β-pyrochlore Os2RbO6, -1.5% isotropic strain within the (001) plane by WC -> density of states within about 0.4 eV of the Fermi level 0.592 states/eV per atom
CSi3 in P-4m2, +2.25% shear strain between [100] and [001] by GFN1-xTB (tight binding) -> density of states within about 0.2 eV of the Fermi level 0.103 states/eV per atom, energy relative to the unstrained cell 2.298 meV/atom, shear stress 2.009 GPa
MoNbW2Ge2Si6 in Pm, monoclinic, -2% isotropic strain within the (001) plane by PBEsol -> computed band gap 0.0 eV
Zn2MgO3 in P6_3mc, hexagonal by r²SCAN -> bulk modulus 141 GPa
Al5Ta3 in Pmmm, orthorhombic, -1.2% isotropic strain within the (010) plane by MACE-MPA-0 (machine-learned potential) -> energy relative to the unstrained cell 3.399 meV/atom, mean in-plane stress, positive in tension -2.913 GPa
GaInNAs in Pmm2, orthorhombic by PET-OMat-S (machine-learned potential) -> energy of formation 0.0 eV per atom
MoTi2S4Se2, sheet, fixed W2MoS4Se2 cell by PW91 -> density of states within about 0.2 eV of the Fermi level 0.563 states/eV per atom
Zn4Te3S in P-43m, -2.4% biaxial strain in the (001) plane by PBE+D3(BJ) -> hole mass (harmonic mean over directions) 0.209 m_e, energy relative to the unstrained cell 6.183 meV/atom, mean in-plane stress, positive in tension -1.827 GPa
MnTlNaO4 in Cmcm, orthorhombic by r²SCAN -> largest spin moment on one atom 2.540 μB
K2PtCl6-type ZrRb2Cl6 by SevenNet-0 (machine-learned potential) -> bulk modulus 8 GPa
InGaAlAs3 in P3m1 by PBE (remark: without LO-TO splitting) -> top optical phonon 348 cm⁻¹
SnHfSi2O8 in I-4m2, tetragonal by revPBE (remark: doubtful: it includes the strain energy of another functional's geometry) -> energy of formation -2.4 eV per atom
Ni6PtCo in P4/mmm, tetragonal by WC -> computed band gap 0.0 eV
SnSiC2 in P-4m2, tetragonal, +0.8% uniaxial deformation along [100] by r²SCAN -> computed smallest direct gap 2.244 eV
CoAgCuAl in I-4m2, +2% biaxial strain in the (001) plane, other dimensions held by PBE -> density of states within about 0.4 eV of the Fermi level 0.875 states/eV per atom, largest spin moment on one atom 1.184 μB
Ni2PdRuGe4 in Pm, monoclinic, -2.25% biaxial strain in (001), no Poisson relaxation by PBE -> computed band gap 0.0 eV